DFT results

Within r²SCAN, ZrCoPdZn [F-43m] is found to have a number of 3d electrons per zinc atom in filled states of 10 and an EF-referenced center of mass of the occupied Zn 3d partial DOS of -7.09 eV.
Within r2SCAN+rVV10, CrTaS4 [P2/m] is found to have a number of 3d electrons per chromium atom in filled states of 4.8, an EF-referenced center of mass of the occupied Cr 3d partial DOS of -2.30 eV, a number of 5d electrons per tantalum atom in filled states of 3.5, a number of 3p electrons per sulfur atom in filled states of 4.5 and an EF-referenced center of mass of the occupied S 3p partial DOS of -3.07 eV.
Within r2SCAN+U+rVV10, Mn3F8 [Cc] is found to have a number of 3d electrons per manganese atom in filled states of 4.9, a centroid of the occupied Mn 3d PDOS (E_VBM = 0) of -3.38 eV, a number of 2p electrons per fluorine atom in filled states of 5.6 and a centroid of the occupied F 2p PDOS (E_VBM = 0) of -4.23 eV.
Y3PdGa3 [C2/m] was studied in r²SCAN, where its number of 4p electrons per gallium atom in filled states equals 2.4 and its EF-referenced center of mass of the occupied Ga 4p partial DOS equals -1.93 eV.
Nb8Ni2PdSb4 [I-42m] was studied in r²SCAN, where its number of 4d electrons per niobium atom in filled states equals 4.4, its EF-referenced center of mass of the occupied Nb 4d partial DOS equals -2.20 eV, its number of 3d electrons per nickel atom in filled states equals 8.7, its EF-referenced center of mass of the occupied Ni 3d partial DOS equals -2.67 eV, its number of 4d electrons per palladium atom in filled states equals 9.4 and its EF-referenced center of mass of the occupied Pd 4d partial DOS equals -3.53 eV.
Within r²SCAN, Y2Sn [P-62m] is found to have a number of 4d electrons per yttrium atom in filled states of 2.0, an EF-referenced center of mass of the occupied Y 4d partial DOS of -1.64 eV, a number of 5s electrons per tin atom in filled states of 1.3, an EF-referenced center of mass of the occupied Sn 5s partial DOS of -7.55 eV, a number of 5p electrons per tin atom in filled states of 3.2 and an EF-referenced center of mass of the occupied Sn 5p partial DOS of -2.18 eV.
YV2Ga4 [I4/mmm] was studied in r²SCAN, where its number of 4p electrons per gallium atom in filled states equals 2.3 and its EF-referenced center of mass of the occupied Ga 4p partial DOS equals -3.41 eV.
Within r²SCAN, Pb3O(OH)2I2 [C2/m] is found to have a number of 1s electrons per hydrogen atom in filled states of 0.3, a centroid of the occupied H 1s PDOS (E_VBM = 0) of -6.13 eV, a number of 5p electrons per iodine atom in filled states of 5.4 and a centroid of the occupied I 5p PDOS (E_VBM = 0) of -1.27 eV.
Within r²SCAN, La4CuGa [P21/m] is found to have a number of 5d electrons per lanthanum atom in filled states of 2.3, an EF-referenced center of mass of the occupied La 5d partial DOS of -1.30 eV, a number of 4f electrons per lanthanum atom in filled states of 0.1, an EF-referenced center of mass of the occupied La 4f partial DOS of -0.99 eV, a number of 3d electrons per copper atom in filled states of 9.6 and an EF-referenced center of mass of the occupied Cu 3d partial DOS of -3.15 eV.
Within r2SCAN+rVV10, Sr4LaSe5 [I4/mmm] is found to have a number of 5d electrons per lanthanum atom in filled states of 2.1, a number of 4f electrons per lanthanum atom in filled states of 0.2, an EF-referenced center of mass of the occupied La 4f partial DOS of -2.92 eV, a number of 4p electrons per selenium atom in filled states of 5.2 and an EF-referenced center of mass of the occupied Se 4p partial DOS of -3.93 eV.
Within r2SCAN+rVV10, Rb3AcTh2Te6 [C2/m] is found to have a number of 5f electrons per thorium atom in filled states of 0.5, an EF-referenced center of mass of the occupied Th 5f partial DOS of -2.75 eV, a number of 5s electrons per tellurium atom in filled states of 1.7, an EF-referenced center of mass of the occupied Te 5s partial DOS of -11.82 eV, a number of 5p electrons per tellurium atom in filled states of 4.6 and an EF-referenced center of mass of the occupied Te 5p partial DOS of -3.50 eV.
Within r²SCAN, CoPaON [P4/mmm] is found to have a number of 2p electrons per oxygen atom in filled states of 4.7, an EF-referenced center of mass of the occupied O 2p partial DOS of -6.75 eV, a number of 2p electrons per nitrogen atom in filled states of 3.9 and an EF-referenced center of mass of the occupied N 2p partial DOS of -5.02 eV.